{"compound": "oxygen-vacancy–nitrogen complex near the amorphous SiO2/amorphous InGaZnO4 interface (model no. 2)", "system": "0.5 Å into the amorphous InGaZnO4 from interface 1", "method": "HSE06", "remark": "one site in one model; includes a wider rearrangement of the stack; a lower structure may be missing; the passivant doesn't stay bonded at the defect; an unsure charge correction; not checked against measurements", "binding energy with respect to atomic N (positive = exothermic binding) at E_F = E_V of amorphous InGaZnO4 [eV]": 6.94}